Computed values

r2SCAN+rVV10 predicts that a bilayer of SnSSe (S-Sn-Se from the bottom) on ZrS2 sliding from AbC AcB to AbC BaC stacking (sites lettered from the bottom, anions in capitals, strained to a common lattice) (remark: not checked against measurements) has a lattice parameter a of 3.706 Å, a biaxial strain ε applied to the ZrS2 layer of 0.79 %, a (a − a0)/a0 of the SnSSe (S-Sn-Se from the bottom) layer under biaxial strain of -0.81 %, a magnitude of the electrostatic potential step across a lone SnSSe layer on this lattice of 0.303 V, a change in electrostatic potential difference across the slab (vacuum above minus vacuum below) of -49.1 mV and a switchable 2D polarisation (half the magnitude of the change in vertical dipole per unit area) of 0.217 pC/m.

LDA predicts that a 6-layer stack of BN in Ab Bc Ab Bc Ca Bc stacking (site order: bottom to top, uppercase = anion) (remark: not checked against measurements) has a lattice constant (fixed at the monolayer value) of 2.489 Å, a potential step (top vacuum minus bottom vacuum) of 147.4 mV and a vertical 2D polarization (up is positive) of 1.305 pC/m.

LDA predicts that an S/S-interfaced GaSe-type In2SSe bilayer, atomic planes Se-In-In-S-S-In-In-Se from the bottom, sliding AbbA BccB to AbbA CaaC (site order: bottom to top, uppercase = anion) (remark: not checked against measurements) has a lattice constant (fixed at the monolayer value) of 3.877 Å, a change in electrostatic potential difference across the slab (vacuum above minus vacuum below) of -56.8 mV, a switchable 2D polarisation (half the magnitude of the change in vertical dipole per unit area) of 0.252 pC/m, an energy barrier for interlayer sliding of 24.66 meV per unit cell, an energy barrier per unit area for interlayer sliding of 1.894 meV/Å^2 and a maximum shear stress along the interlayer sliding path of 436 MPa.

r2SCAN+rVV10 gives a bilayer of GaSe-type GaInSe2 (Se-Ga-In-Se from the bottom) on ZrSe2 sliding from AbC AccA to AbC BaaB stacking (stacking listed bottom to top, anions in uppercase, layers strained to a common in-plane lattice constant) (remark: not checked against measurements) a lattice parameter a of 3.832 Å, a biaxial strain ε applied to the ZrSe2 layer of 1.07 %, a biaxial strain of the GaSe-type GaInSe2 (Se-Ga-In-Se from the bottom) layer of -1.04 %, a magnitude of the electrostatic potential step across a lone GaSe-type GaInSe2 layer on this lattice of 0.293 V, a change in electrostatic potential difference across the slab (vacuum above minus vacuum below) of -79.2 mV and a switchable 2D polarisation (half the magnitude of the change in vertical dipole per unit area) of 0.351 pC/m.

LDA gives a parallel bilayer of GaSe-type AlS on PtS2 sliding from AbC AbbA to AbC BccB stacking (sites lettered from the bottom, anions in capitals, strained to a common lattice) (remark: not checked against measurements) a lattice parameter a of 3.516 Å, a change in electrostatic potential difference across the slab (vacuum above minus vacuum below) of -183.3 mV, a switchable 2D polarisation (half the magnitude of the change in vertical dipole per unit area) of 0.811 pC/m, an interlayer sliding barrier for sliding away from AbC AbbA stacking of 18.46 meV per unit cell, a ΔE/A for sliding out of AbC AbbA stacking of 1.724 meV/Å^2 and a sliding barrier out of AbC BccB stacking of 13.73 meV per unit cell.

LDA gives a CuInP2S6-type monolayer of CuInP2Se6 (at +4% biaxial strain, relaxed from a polar start, dipole pointing up) (remark: not checked against measurements) a lattice parameter a of 6.555 Å, a height difference h between the uppermost and lowermost atomic planes of 3.40 Å, a vertical 2D polarization (up is positive) of 2.79 pC/m, an out-of-plane electrostatic potential difference Δφ, vacuum above minus below of 0.316 V and a mean in-plane 2D stress, positive if tensile of 2.75 N/m.

r2SCAN+rVV10 predicts that MoSe2 (5 layers) in stacking configuration AbA→BcB→CaC→AbA→CaC (site order: bottom to top, uppercase = anion) has a lattice constant (fixed at the monolayer value) of 3.302 Å, a potential step (top vacuum minus bottom vacuum) of -99.3 mV and a vertical 2D polarization (up is positive) of -0.879 pC/m.

PBEsol predicts that a CuLaP2Se6 monolayer with the CuInP2S6 prototype structure (relaxed from a polar start, dipole up) (remark: not checked against measurements; another form is lower than the polar one) has a lattice parameter a of 6.529 Å, a height difference h between the uppermost and lowermost atomic planes of 3.49 Å, a vertical 2D polarization (up is positive) of -0.650 pC/m and an out-of-plane electrostatic potential difference Δφ, vacuum above minus below of -0.073 V.

optB86b-vdW predicts that a bilayer of α-In2Se3-type Ga2Te3 (fourfold side up) on α-In2Se3-type Ga2Te3 (fourfold side down) sliding from AbBcA BcAaB to AbBcA CaBbC stacking (sites lettered from the bottom, anions in capitals) (remark: not checked against measurements; a layer's own planes slip at some shifts, so it may keep its form only by symmetry) has a lattice constant (fixed at the monolayer value) of 4.109 Å.

optB86b-vdW gives the SnSSe/HfSe2 heterobilayer (SnSSe on top, ordered S-Sn-Se from the bottom) under interlayer sliding from AbC AbC to AbC BcA stacking (stacking listed bottom to top, anions in uppercase, layers strained to a common in-plane lattice constant) (remark: not checked against measurements) a lattice parameter a of 3.739 Å, a change in electrostatic potential difference across the slab (vacuum above minus vacuum below) of -2.5 mV and a switchable 2D polarisation (half the magnitude of the change in vertical dipole per unit area) of 0.011 pC/m.

LDA predicts that monolayer α-In2Se3-type In2SSe2 whose planes run S, In, Se, In, Se from the bottom (polar start, lower cation fourfold and upper cation sixfold coordinated, relaxed) (remark: not checked against measurements; another form is lower than the polar one) has a lattice parameter a of 3.925 Å, a height difference h between the uppermost and lowermost atomic planes of 6.60 Å, a height of the middle anion above the metals' mean of 0.416 Å, a vertical 2D polarization (up is positive) of -10.08 pC/m and an out-of-plane electrostatic potential difference Δφ, vacuum above minus below of -1.139 V.

LDA gives a parallel bilayer of MoGe2N4 sliding from AbBcBbA BcCaCcB to AbBcBbA CaAbAaC stacking (site order: bottom to top, uppercase = anion) (remark: not checked against measurements) a lattice constant (fixed at the monolayer value) of 2.979 Å, a change in electrostatic potential difference across the slab (vacuum above minus vacuum below) of -239.3 mV, a switchable 2D polarisation (half the magnitude of the change in vertical dipole per unit area) of 1.059 pC/m, an energy barrier for interlayer sliding of 14.04 meV per unit cell, an energy barrier per unit area for interlayer sliding of 1.828 meV/Å^2 and a maximum shear stress along the interlayer sliding path of 536 MPa.

rev-vdW-DF2 predicts that a parallel bilayer of WSi2N4 sliding from AbBcBbA BcCaCcB to AbBcBbA CaAbAaC stacking (in-plane lattice strained +4% along both axes, site letters run upward, cations lowercase and anions uppercase) (remark: not checked against measurements) has an in-plane lattice parameter a constrained to the monolayer value with the stated strain applied of 3.025 Å, a change in electrostatic potential difference across the slab (vacuum above minus vacuum below) of -435.0 mV, a switchable 2D polarisation (half the magnitude of the change in vertical dipole per unit area) of 1.926 pC/m, a maximum shear stress along the interlayer sliding path of 587 MPa, a C11 (2D, monolayer) of 428.7 N/m and a C12 (2D, monolayer) of 89.2 N/m.